Simulation summary

optB86b-vdW+U run on monoclinic Mg2Bi2O7 [#12] finished: average volume per atom = 15 Å3/atom
HSE06 run on tetragonal Y2TiRh3 [#123] (remark: doubtful: it includes the strain energy of another functional's geometry) finished: heat of formation = -1.0 eV per atom
HSE06 run on tetragonal CdY2Ag [#123], +2.4% isotropic strain within the (001) plane (remark: without LO-TO splitting) finished: top zone-centre optical mode = 147 1/cm
r2SCAN run on Zr2SiP3 [P-4m2] finished: density of states N(E) averaged over approximately E_F ± 0.2 eV = 0.265 states/eV per atom, directionally averaged bare plasma frequency = 4.135 eV, Drude plasma frequency for light polarized in the basal plane = 4.894 eV, intraband plasma frequency ω_p (E ∥ c) = 1.845 eV, ⟨ρλ⟩ (orientational average) = 19.96 10⁻¹⁶ Ω m², ρλ figure of merit for basal-plane transport = 14.61 10⁻¹⁶ Ω m²